DFT results

## amorphous Ga2O3, Ga atom (bonded to 5 O; 3.71 Å from the defect) at an O vacancy (charge 0; the missing O was bonded to 3 Ga; nearest metals Ga at 1.5 Å, Ga at 1.6 Å, Ga at 2.5 Å, Ga at 3.3 Å and Ga at 3.3 Å)
HSE06 on r²SCAN geometries results
remark: such values missed their lab check; a learned potential made the glass
nuclear quadrupole coupling constant C_Q of ⁷¹Ga: -26.4 MHz